First-principles data

MgGa2 in Fd-3m
functional: DFT (r2SCAN)
density of states within about 0.2 eV of the Fermi energy: 0.334 states/eV per atom

Ir<sub>7</sub>In in Fm-3m
functional: PBEsol+SOC
density of states within about 0.2 eV of the Fermi energy: 0.824 states/eV per atom

Ti<sub>4</sub>WIn<sub>3</sub> in P4/mmm
functional: hybrid DFT (HSE06)
computed VBM–CBM gap: 0.00 eV

LaAg<sub>2</sub>Al<sub>3</sub> in P6/mmm
functional: DFT (r2SCAN)
density of states within about 0.2 eV of the Fermi energy: 0.266 states/eV per atom
ħω_p (directional average): 4.427 eV
intraband plasma frequency ω<sub>p</sub> (E ∥ ab): 4.573 eV
Drude plasma frequency for light polarized along c: 4.119 eV
direction-averaged ρλ: 18.88 10⁻¹⁶ Ω m²
bulk resistivity × MFP, basal plane: 17.30 10⁻¹⁶ Ω m²

In<sub>2</sub>SnGeTe<sub>6</sub> in P31m
functional: optB88-vdW
mixing energy relative to InGeTe<sub>3</sub> and InSnTe<sub>3</sub> in the P-31m structure: 1.939 meV per atom

Al3PAs2 in Imm2, +3% biaxial strain in the (001) plane
functional: PET-OMat-S (machine-learned potential)
mean phonon thermal conductivity κ<sub>ph</sub> at a temperature of 300 K: 38.91 W/mK
orientation-averaged phonon thermal conductivity at 300 K for isotopically pure material: 38.91 W/mK

Hf2ZnN in R-3m, -2.4% biaxial strain in the (0001) plane
functional: MS-B86bl
atomic volume: 14.9 Å^3/atom

TaCr2 in Fd-3m, +2% uniaxial strain along [111]
functional: hybrid DFT (HSE06)
density of states within about 0.2 eV of the Fermi energy: 0.527 states/eV per atom
strain energy per atom: 4.307 meV per atom
σ (uniaxial, tension positive): 5.321 GPa

HfZrPtSe6 in P3m1
functional: rVV10
single-crystal elastic constant C33: 40.54 GPa
single-crystal elastic constant C44: 13.56 GPa
Hill-averaged Poisson ratio: 0.241

SiSbTe3 in #148
functional: MACE-MPA-0+D3(BJ) (machine-learned potential)
Voigt–Reuss–Hill shear modulus: 12.51 GPa
polycrystalline Young's modulus (Hill): 31.36 GPa
single-crystal elastic constant C11: 49.50 GPa
single-crystal elastic constant C12: 15.92 GPa
single-crystal elastic constant C13: 9.35 GPa
single-crystal elastic constant C33: 30.26 GPa

ScHfRh2 in Fm-3m
functional: SevenNet-l3i5 (machine-learned potential)
formation energy: -0.98 eV/atom

AlMoTaTi3 in #139
functional: DFT (PBEsol)
formation energy: -0.15 eV/atom

SrZrSi<sub>2</sub>O<sub>7</sub> in C2
functional: optB88-vdW
reciprocal of the direction-averaged inverse hole effective mass: 2.748 m₀

Ir<sub>2</sub>AuZn<sub>4</sub> in Cmmm
functional: SevenNet-l3i5 (machine-learned potential)
Voigt–Reuss–Hill shear modulus: 40.33 GPa
polycrystalline Young's modulus (Hill): 111.3 GPa
Hill-averaged Poisson ratio: 0.380
longitudinal acoustic velocity (polycrystalline average): 4.091 km s⁻¹
speed of sound (shear waves, polycrystal): 1.798 km s⁻¹
Debye temperature from elastic wave velocities: 239.7 K

ZnAu<sub>2</sub>F<sub>8</sub> in C2/m
functional: rVV10
minimum optical phonon frequency ω<sub>min</sub> at the Γ point (imaginary modes negative): 16.46 1/cm

In2LaNaCl6 in #146
functional: DFT (PBEsol)
remark: doubtful
reciprocal of the direction-averaged inverse hole effective mass: 4.277 m₀